| Compound | Symmetry | System | Method | Remark | ⁹⁵Mo HFC tensor principal component closest to zero [MHz] | ⁹⁵Mo HFC tensor principal component (intermediate in magnitude) [MHz] | Largest-magnitude principal component of the molybdenum-95 hyperfine interaction [MHz] | Core-polarisation component of the molybdenum-95 isotropic hyperfine interaction [MHz] |
|---|---|---|---|---|---|---|---|---|
| monoclinic hafnium(IV) oxide | P2₁/c | Mo-on-Hf substitution, charge +1, spin 1/2, about C1 symmetry, nucleus: Mo with 7 O at 1.89 to 2.26 Å, part of the defect and with the most spin | HSE06 | transition-metal guests' couplings missed their lab check; the orbital term is left out, and may be large | 14.8 | 108 | 138 | 19.6 |